Calculated properties

## ZnV2O6 [Pbcn], Li on Zn's site, in the growth that favours it most
r²SCAN with HSE06 band edges results
formation energy at the VBM for charge state -1: 2.46 eV